Calculated properties

orthorhombic CsIrPoO6 (#74) / r2SCAN / volume: 16.1 Å3/atom
rhombohedral La2Ni15Rh2 (#166) / r2SCAN / volume: 13.1 Å3/atom
tetragonal MgAg6Al (#123) / r2SCAN / volume: 17.0 Å3/atom
orthorhombic SrAu2SiTe4 (#23) / r2SCAN+rVV10 / volume: 31.1 Å3/atom
cubic In2SiF6 (#225) / r2SCAN / volume: 16.7 Å3/atom
OsTc2O8 (P-3m1) / r2SCAN+rVV10 / volume: 14.1 Å3/atom
tetragonal BaPtIn3 (#129) / r2SCAN / volume: 27.0 Å3/atom
monoclinic Li2V2O5F2 (#9) / r2SCAN / volume: 11.3 Å3/atom
Sc6PSe3S2 (C2/m) / r2SCAN / volume: 19.3 Å3/atom
orthorhombic HfZr3N (#31) / r2SCAN / volume: 19.2 Å3/atom
Ag5AuSe4 (C2/m) / r2SCAN / volume: 21.4 Å3/atom
monoclinic Na3MgPu2S6 (#12) / r2SCAN / volume: 22.3 Å3/atom